Relaxed structures from a DFT study of B on Ga's site at the As core of the Lomer edge dislocation in GaAs (F-43m)

They can include metastable forms and reference structures, such as a clean host or a free molecule. Learned potentials proposed many of the starting structures, and made any amorphous part.

The defect in the dipole's cell (As280BGa279, charge -2), relaxed in r2SCAN with forces of up to 0.24 eV/Å left:
560
Lattice="19.9079 -20.1493 -2.0116 19.9108 20.1493 1.9971 0 0 16.0337" pbc="T T T"
Ga 19.99 -17.98 -0.011
As 22.083 -16.548 -0.007
As 18.171 -16.427 0.015
Ga 24.443 -12.275 -0.008
Ga 16.546 -12.157 -0.01
Ga 20.46 -12.23 -0.003
Ga 12.633 -12.001 -0.011
As 26.516 -10.878 -0.01
As 18.531 -10.759 -0.007
As 22.468 -10.797 -0.006
As 10.618 -10.689 -0.006
As 14.637 -10.691 -0.006
Ga 8.63 -6.683 -0.004
Ga 12.594 -6.683 -0.006
Ga 16.493 -6.571 -0.006
Ga 20.364 -6.478 -0.008
Ga 24.38 -6.463 -0.009
Ga 28.475 -6.371 -0.011
Ga 32.538 -6.357 -0.012
As 10.612 -5.368 -0.004
As 6.725 -5.229 -0.003
As 14.498 -5.229 -0.005
As 18.348 -5.041 -0.007
As 22.31 -5.029 -0.008
As 26.349 -4.975 -0.009
As 34.675 -4.98 -0.013
As 30.49 -4.84 -0.011
Ga 9.4 -1.244 -0.004
Ga 11.832 -1.243 -0.004
B 32.712 -0.895 -0.013
Ga 5.571 -0.821 -0.002
Ga 15.667 -0.822 -0.006
Ga 1.576 -0.725 0
Ga 19.67 -0.74 -0.007
Ga 23.688 -0.702 -0.008
Ga 27.733 -0.572 -0.01
Ga 37.337 -0.577 -0.014
As 32.745 -1.931 1.759
Ga 34.779 -3.443 1.92
Ga 36.08 2.275 1.916
Ga 32.339 2.5 1.93
Ga 28.786 2.62 1.916
As 30.599 4.144 1.938
As 19.552 -19.393 1.985
Ga 18.336 -15.056 2.019
Ga 22.275 -15.13 1.999
As 24.361 -13.727 1.997
As 20.363 -13.639 2.011
As 16.476 -13.531 1.997
Ga 18.528 -9.366 1.998
Ga 22.462 -9.357 1.999
Ga 26.505 -9.389 1.996
Ga 30.521 -9.389 1.995
Ga 10.614 -9.347 1.997
Ga 14.623 -9.346 1.997
As 8.606 -8.027 2
As 12.621 -8.025 1.998
As 16.572 -7.94 1.999
As 20.466 -7.902 1.998
As 24.466 -7.922 1.997
As 28.504 -7.873 1.995
Ga 10.61 -4.035 2.001
Ga 6.839 -3.868 2.002
Ga 14.381 -3.868 2
Ga 18.151 -3.628 1.997
Ga 22.116 -3.597 1.996
Ga 26.209 -3.512 1.991
Ga 30.518 -3.323 1.997
As 8.787 -2.517 2
As 12.435 -2.517 2.002
As 5.118 -2.216 2.001
As 16.101 -2.215 1.998
As 20.034 -2.148 1.996
As 24.036 -2.122 1.995
As 36.978 -2.076 1.953
As 28.174 -2.011 1.969
Ga 8.197 1.914 2.002
Ga 13.047 1.914 1.999
Ga 4.082 2.109 2.005
Ga 17.173 2.103 1.998
Ga 21.185 2.151 1.997
Ga 25.126 2.214 1.993
As 10.624 3.114 2.001
As 6.264 3.477 2.003
As 14.988 3.472 1.999
As 19.09 3.59 1.998
As 23.061 3.644 1.997
As 26.785 3.924 1.994
As 34.306 3.885 1.989
Ga 8.607 7.728 2.002
Ga 12.632 7.729 2
Ga 16.704 7.874 1.998
Ga 20.695 7.907 1.996
Ga 24.595 8.003 1.994
Ga 28.523 8.138 1.986
As 10.618 9.252 2.001
As 14.627 9.275 1.999
As 18.682 9.347 1.998
As 22.609 9.396 1.995
As 26.515 9.45 1.993
Ga 24.641 13.579 1.994
Ga 16.753 13.693 1.998
Ga 20.762 13.682 1.997
As 18.814 15.132 1.997
As 22.784 15.109 1.996
Ga 33.22 -0.609 3.877
As 35.44 0.861 3.928
Ga 30.559 5.485 3.932
Ga 19.943 -18.002 3.994
As 22.044 -16.561 3.998
As 18.07 -16.507 3.995
Ga 24.439 -12.277 4.002
Ga 16.54 -12.153 3.998
Ga 20.455 -12.232 4.012
Ga 12.625 -12.007 3.994
As 26.514 -10.878 4.001
As 18.528 -10.759 4.003
As 22.464 -10.798 4.006
As 10.616 -10.69 4.001
As 14.629 -10.694 4
Ga 8.63 -6.685 4.005
Ga 12.593 -6.685 4.003
Ga 16.492 -6.571 4.004
Ga 20.364 -6.478 4.002
Ga 24.382 -6.461 4
Ga 28.471 -6.381 4.005
Ga 32.561 -6.36 3.995
As 10.611 -5.369 4.005
As 6.725 -5.232 4.006
As 14.497 -5.23 4.004
As 18.347 -5.042 4.002
As 22.311 -5.029 4
As 26.354 -4.974 3.996
As 30.504 -4.866 3.991
As 34.656 -4.918 3.954
Ga 9.394 -1.242 4.004
Ga 11.829 -1.239 4.005
Ga 5.55 -0.822 4.005
Ga 15.673 -0.822 4.002
Ga 1.532 -0.735 4.001
Ga 19.686 -0.741 4
Ga 23.724 -0.698 3.995
Ga 37.297 -0.685 3.975
Ga 27.811 -0.632 3.983
As 7.752 0.53 4.004
As 13.477 0.53 4.003
As 3.681 0.7 4.004
As 17.547 0.697 4.001
As 21.578 0.747 4
As 25.613 0.821 3.997
As 29.265 1.339 3.979
As 31.751 1.329 4.008
Ga 10.621 4.641 4.006
Ga 6.415 4.919 4.008
Ga 14.828 4.917 4.003
Ga 18.879 5.014 4.002
Ga 22.845 5.057 4
Ga 26.68 5.292 3.992
Ga 34.372 5.276 3.973
As 8.59 6.223 4.007
As 12.652 6.223 4.005
As 16.791 6.419 4.003
As 20.808 6.484 4.002
As 24.667 6.627 3.999
As 28.553 6.782 3.975
As 32.534 6.809 3.986
Ga 14.63 10.77 4.002
Ga 18.677 10.795 4.003
Ga 22.606 10.791 4
Ga 26.518 10.799 3.996
As 16.667 12.233 4.003
As 24.567 12.206 3.998
As 12.622 12.285 4.003
As 20.666 12.255 4.001
Ga 22.973 16.525 4.001
Ga 18.983 16.58 3.993
As 21.09 18.008 3.994
As 32.825 -2.01 5.944
As 19.548 -19.4 6.004
Ga 18.289 -15.104 6.005
Ga 22.256 -15.14 6.003
As 20.328 -13.67 6.004
As 24.346 -13.736 6.002
As 16.473 -13.526 6.006
Ga 10.612 -9.352 6.008
Ga 14.618 -9.35 6.007
Ga 18.524 -9.365 6.006
Ga 22.464 -9.352 6.005
Ga 26.504 -9.391 6.007
Ga 30.526 -9.388 6.002
As 8.607 -8.029 6.009
As 12.618 -8.028 6.008
As 16.568 -7.943 6.007
As 20.465 -7.902 6.006
As 24.469 -7.919 6.004
As 28.506 -7.875 6.007
Ga 10.612 -4.035 6.008
Ga 6.84 -3.868 6.009
Ga 14.383 -3.866 6.008
Ga 18.158 -3.627 6.005
Ga 22.131 -3.594 6.003
Ga 26.227 -3.519 5.999
Ga 34.815 -3.506 5.987
Ga 30.531 -3.37 5.984
As 8.788 -2.517 6.008
As 12.435 -2.516 6.009
As 5.118 -2.216 6.01
As 16.106 -2.215 6.006
As 20.044 -2.148 6.005
As 24.057 -2.117 6.002
As 36.981 -2.103 5.989
As 28.224 -2.024 5.996
Ga 8.181 1.911 6.01
Ga 13.046 1.913 6.007
Ga 4.052 2.102 6.01
Ga 17.175 2.102 6.005
Ga 21.188 2.148 6.004
Ga 25.123 2.202 6.001
Ga 35.914 2.189 5.972
Ga 28.79 2.664 5.989
Ga 32.258 2.667 6.003
As 10.617 3.111 6.009
As 6.243 3.471 6.01
As 14.988 3.471 6.008
As 19.092 3.588 6.006
As 23.062 3.641 6.005
As 26.769 3.925 6.001
As 34.28 3.924 5.995
As 30.524 4.263 5.992
Ga 8.604 7.728 6.011
Ga 12.633 7.73 6.009
Ga 16.703 7.875 6.007
Ga 20.695 7.908 6.006
Ga 24.595 8.002 6.003
Ga 28.528 8.128 5.981
As 10.617 9.252 6.01
As 14.628 9.278 6.008
As 18.681 9.348 6.008
As 22.609 9.397 6.005
As 26.52 9.443 5.994
Ga 24.642 13.575 6.005
Ga 16.732 13.725 5.987
Ga 20.758 13.685 6.002
As 18.812 15.14 5.997
As 22.785 15.106 6.005
Ga 19.943 -18.002 8.014
As 22.043 -16.561 8.008
As 18.07 -16.507 8.014
Ga 24.436 -12.281 8.004
Ga 16.539 -12.154 8.015
Ga 20.454 -12.234 7.997
Ga 12.625 -12.007 8.021
As 26.511 -10.886 8.004
As 18.527 -10.76 8.009
As 22.463 -10.8 8.001
As 10.615 -10.691 8.016
As 14.629 -10.694 8.013
Ga 8.63 -6.685 8.014
Ga 12.594 -6.684 8.011
Ga 16.493 -6.571 8.01
Ga 20.367 -6.476 8.008
Ga 24.385 -6.461 8.007
Ga 28.476 -6.368 8.006
Ga 32.577 -6.365 8.005
As 10.612 -5.369 8.012
As 6.726 -5.231 8.013
As 14.498 -5.23 8.011
As 18.35 -5.041 8.009
As 22.316 -5.026 8.008
As 26.359 -4.969 8.007
As 34.683 -4.954 8.004
As 30.528 -4.84 8.005
Ga 9.394 -1.241 8.012
Ga 11.829 -1.239 8.013
Ga 5.547 -0.823 8.015
Ga 15.675 -0.822 8.01
Ga 1.531 -0.739 8.016
Ga 19.69 -0.742 8.009
Ga 23.73 -0.7 8.009
Ga 37.308 -0.695 8.003
Ga 27.822 -0.632 8.006
Ga 33.229 -0.632 8.005
As 7.748 0.528 8.014
As 13.478 0.53 8.011
As 3.675 0.698 8.016
As 17.55 0.697 8.009
As 21.583 0.746 8.009
As 25.62 0.818 8.008
As 35.422 0.826 8.003
As 29.277 1.339 8.007
As 31.762 1.33 8.004
Ga 10.617 4.64 8.012
Ga 6.405 4.915 8.014
Ga 14.827 4.917 8.011
Ga 18.878 5.014 8.01
Ga 22.843 5.056 8.009
Ga 26.679 5.292 8.007
Ga 34.372 5.287 8.004
Ga 30.526 5.556 8.005
As 8.584 6.218 8.013
As 12.651 6.221 8.012
As 16.791 6.42 8.011
As 20.806 6.485 8.011
As 24.664 6.626 8.008
As 28.518 6.822 8.006
As 32.534 6.82 8.005
Ga 14.637 10.772 8.012
Ga 18.671 10.806 8.005
Ga 22.604 10.793 8.008
Ga 26.527 10.785 8.007
As 24.574 12.197 8.007
As 12.631 12.287 8.01
As 16.662 12.253 7.999
As 20.665 12.259 8.008
Ga 22.975 16.524 8.007
Ga 18.998 16.568 8.006
As 21.09 18.006 8.005
As 19.552 -19.394 10.024
Ga 18.335 -15.058 9.992
Ga 22.274 -15.132 10.008
As 24.36 -13.73 10.008
As 20.362 -13.641 9.999
As 16.475 -13.531 10.016
Ga 18.528 -9.367 10.013
Ga 22.461 -9.358 10.007
Ga 26.503 -9.392 10.003
Ga 30.526 -9.388 10.009
Ga 10.614 -9.347 10.02
Ga 14.623 -9.346 10.016
As 8.606 -8.027 10.018
As 12.621 -8.026 10.016
As 16.573 -7.941 10.014
As 20.467 -7.902 10.011
As 24.467 -7.923 10.009
As 28.505 -7.876 10.003
Ga 10.612 -4.035 10.016
Ga 6.84 -3.868 10.017
Ga 14.383 -3.867 10.015
Ga 18.158 -3.627 10.013
Ga 22.131 -3.595 10.013
Ga 26.227 -3.519 10.016
Ga 34.816 -3.506 10.022
Ga 30.531 -3.37 10.026
As 8.788 -2.518 10.016
As 12.435 -2.516 10.017
As 5.118 -2.216 10.02
As 16.106 -2.216 10.014
As 20.044 -2.148 10.014
As 24.057 -2.117 10.015
As 36.981 -2.104 10.016
As 28.223 -2.024 10.016
Ga 8.182 1.911 10.018
Ga 13.046 1.913 10.015
Ga 4.052 2.101 10.021
Ga 17.175 2.102 10.013
Ga 21.188 2.148 10.013
Ga 25.124 2.201 10.015
Ga 35.914 2.189 10.034
Ga 28.79 2.663 10.025
Ga 32.258 2.667 10.006
As 10.617 3.111 10.016
As 6.243 3.471 10.018
As 14.988 3.471 10.015
As 19.092 3.588 10.014
As 23.062 3.641 10.013
As 26.769 3.924 10.013
As 34.28 3.924 10.013
As 30.524 4.263 10.018
Ga 8.606 7.727 10.016
Ga 12.635 7.73 10.016
Ga 16.705 7.877 10.015
Ga 20.69 7.914 10.013
Ga 24.593 8.003 10.013
Ga 28.527 8.129 10.032
As 10.619 9.253 10.016
As 14.631 9.277 10.016
As 18.676 9.359 10.014
As 22.607 9.399 10.012
As 26.519 9.443 10.02
Ga 24.644 13.575 10.009
Ga 16.751 13.702 10.015
Ga 20.763 13.684 10.014
As 18.817 15.137 10.014
As 22.787 15.108 10.012
As 32.825 -2.01 10.065
Ga 19.99 -17.981 12.019
As 22.083 -16.549 12.014
As 18.171 -16.428 11.995
Ga 24.443 -12.276 12.012
Ga 16.546 -12.157 12.022
Ga 20.459 -12.23 12.012
Ga 12.633 -12.001 12.026
As 26.517 -10.878 12.012
As 18.531 -10.759 12.018
As 22.468 -10.797 12.013
As 10.618 -10.689 12.023
As 14.637 -10.691 12.019
Ga 8.63 -6.683 12.022
Ga 12.594 -6.683 12.02
Ga 16.494 -6.571 12.018
Ga 20.365 -6.479 12.016
Ga 24.381 -6.464 12.014
Ga 28.469 -6.383 12.007
Ga 32.561 -6.36 12.015
As 10.612 -5.368 12.021
As 6.724 -5.23 12.021
As 14.499 -5.23 12.019
As 18.349 -5.041 12.017
As 22.312 -5.029 12.016
As 26.353 -4.976 12.018
As 30.503 -4.868 12.018
Ga 9.394 -1.242 12.02
Ga 11.829 -1.24 12.021
Ga 5.55 -0.822 12.024
Ga 15.673 -0.822 12.018
Ga 1.532 -0.735 12.03
Ga 19.686 -0.741 12.018
Ga 23.724 -0.698 12.022
Ga 37.296 -0.685 12.031
Ga 27.811 -0.633 12.029
As 7.752 0.53 12.024
As 13.477 0.53 12.019
As 3.68 0.7 12.027
As 17.547 0.697 12.017
As 21.578 0.747 12.017
As 25.613 0.82 12.02
As 29.266 1.338 12.035
As 31.753 1.328 12
Ga 10.622 4.641 12.019
Ga 6.415 4.918 12.02
Ga 14.829 4.917 12.019
Ga 18.879 5.014 12.018
Ga 22.844 5.058 12.016
Ga 26.68 5.292 12.022
Ga 34.372 5.276 12.036
As 8.591 6.221 12.02
As 12.653 6.222 12.019
As 16.792 6.42 12.018
As 20.806 6.486 12.015
As 24.667 6.627 12.016
As 28.552 6.782 12.037
As 32.534 6.808 12.023
Ga 14.636 10.771 12.02
Ga 18.671 10.806 12.024
Ga 22.604 10.793 12.017
Ga 26.518 10.8 12.018
As 24.566 12.207 12.016
As 12.631 12.287 12.022
As 16.662 12.252 12.031
As 20.665 12.259 12.019
Ga 22.975 16.524 12.017
Ga 18.998 16.568 12.023
As 21.091 18.006 12.02
As 34.656 -4.919 12.055
Ga 33.222 -0.61 12.133
As 35.439 0.863 12.079
Ga 30.559 5.486 12.078
As 19.621 -19.376 14.021
Ga 18.343 -15.054 14.022
Ga 22.282 -15.128 14.02
As 24.366 -13.726 14.019
As 20.368 -13.637 14.021
As 16.474 -13.536 14.023
Ga 18.53 -9.366 14.022
Ga 22.463 -9.357 14.02
Ga 26.505 -9.389 14.017
Ga 30.521 -9.39 14.017
Ga 10.615 -9.345 14.025
Ga 14.624 -9.346 14.023
As 8.606 -8.026 14.026
As 12.622 -8.025 14.024
As 16.574 -7.94 14.023
As 20.468 -7.902 14.021
As 24.467 -7.923 14.019
As 28.504 -7.874 14.018
Ga 10.611 -4.034 14.025
Ga 6.839 -3.867 14.025
Ga 14.382 -3.868 14.024
Ga 18.152 -3.628 14.022
Ga 22.117 -3.597 14.02
Ga 26.209 -3.513 14.023
Ga 30.516 -3.327 14.013
As 8.787 -2.516 14.025
As 12.435 -2.517 14.024
As 5.118 -2.215 14.029
As 16.102 -2.215 14.023
As 20.034 -2.148 14.023
As 24.037 -2.122 14.022
As 28.174 -2.012 14.043
Ga 8.197 1.913 14.026
Ga 13.047 1.914 14.023
Ga 4.082 2.108 14.027
Ga 17.173 2.103 14.021
Ga 21.186 2.151 14.02
Ga 25.126 2.214 14.023
As 10.624 3.113 14.024
As 6.264 3.476 14.025
As 14.988 3.472 14.023
As 19.091 3.59 14.021
As 23.061 3.644 14.019
As 26.785 3.924 14.019
As 34.307 3.884 14.02
Ga 8.607 7.728 14.024
Ga 12.634 7.73 14.024
Ga 16.704 7.875 14.023
Ga 20.695 7.907 14.021
Ga 24.595 8.003 14.021
Ga 28.523 8.138 14.026
As 10.619 9.252 14.024
As 14.628 9.277 14.024
As 18.682 9.347 14.021
As 22.608 9.397 14.02
As 26.515 9.45 14.021
Ga 24.64 13.579 14.02
Ga 16.732 13.725 14.043
Ga 20.758 13.685 14.025
As 18.811 15.14 14.031
As 22.783 15.109 14.022
Ga 34.777 -3.443 14.088
As 36.977 -2.077 14.053
Ga 36.081 2.274 14.091
Ga 32.339 2.501 14.077
Ga 28.787 2.62 14.096
As 30.599 4.145 14.072
As 32.742 -1.934 14.249
As 7.766 0.533 16.031
As 13.474 0.531 16.028
As 3.714 0.707 16.033
As 17.538 0.698 16.026
As 21.557 0.749 16.025
As 25.556 0.817 16.024
As 32.066 0.964 16.02
As 35.525 0.958 16.02
As 29.307 1.254 16.023
Ga 10.623 4.641 16.029
Ga 6.42 4.92 16.031
Ga 14.829 4.917 16.028
Ga 18.879 5.014 16.026
Ga 22.846 5.058 16.025
Ga 26.679 5.289 16.023
Ga 34.372 5.262 16.021
Ga 30.552 5.515 16.022
As 8.593 6.223 16.03
As 12.653 6.223 16.029
As 16.791 6.419 16.027
As 20.808 6.483 16.025
As 24.667 6.627 16.024
As 28.541 6.793 16.023
As 32.543 6.812 16.021
Ga 14.63 10.77 16.03
Ga 18.677 10.794 16.026
Ga 22.605 10.791 16.025
Ga 26.519 10.8 16.024
As 16.668 12.233 16.027
As 24.567 12.207 16.024
As 12.622 12.285 16.03
As 20.665 12.255 16.026
Ga 22.972 16.527 16.026
Ga 18.982 16.58 16.035
As 21.089 18.009 16.033
